1. Si dangling bond back-bonded to two Si and one O near the Al2O3/Si(001) interface, 0.6 Å into the Si from interface 1, the upper (001) face of Si against Al2O3, total charge 0, reaction: among the atoms of Si-H + HCl, a step that breaks Si-H and O-H and forms Si-Cl, Al-O and H-H: r²SCAN+rVV10 (remark: one path at one site in one model; the products have a lower arrangement; not checked against measurements) energy of the final state relative to the neutral passivated site alone and HCl in the gas 0.14 eV